DFT results

| crystal | space group | theory | remark | mixing energy relative to Na4Cl3Br and Ag4Cl3Br in the Pm-3m structure [meV per atom] |
|---|---|---|---|---|
| Na3AgCl3Br | Pm-3m | HSE06 | doubtful: it includes the strain energy of another functional's geometry | 8.139 |